{"compound": "a-LaAlO3", "system": "one Kr atom, at one cell's bottleneck, in a ring of 2 Al, 2 La and 4 O atoms, centred 2.11 Å from the nearest atom of the undisturbed glass, closest contact Kr to O 2.54 Å", "method": "r2SCAN on r2SCAN+rVV10 geometries", "remark": "not checked against measurements; a learned potential made the glass; bonds of the glass change; a lower path may be missing; the energy may include a settling of the glass", "barrier to diffusion (highest point of the easiest path through the glass, relative to the lowest site) [eV]": 2.97}